DFT results

Calculations on LiMgTlO3 in Imm2 with DSH yield a theoretical band gap of 2.6 eV.
Calculations on Ag2HgGeTe4 in I-4 (-1.5% biaxial strain in the (001) plane) with DFT (LDA) yield an energy relative to the unstrained cell of 1.997 meV/atom and a mean in-plane stress, positive in tension of -0.700 GPa.
Calculations on rhombohedral Mg2SSe in R-3m, rhombohedral (-3% biaxial strain in the (0001) plane) with DFT (LDA) yield a volume of 18 Å³/atom.
With DFT-PBEsol, we obtain for HfCu4Al in F-43m (remark: without LO-TO splitting) a highest zone-center phonon of 354 cm-1.